Simulation summary

r2SCAN meta-GGA gives Ba3V2O8 (R-3m) an energy of the self-trapped electron level below the conduction band edge of 1.74 eV, an EST (electron) of 0.72 eV and a depth of the self-trapped electron level on V of 1.74 eV. r²SCAN+rVV10 predicts that trigonal Sc2HfN3 (No. 164) has a ΔEf of -2.23 eV per atom.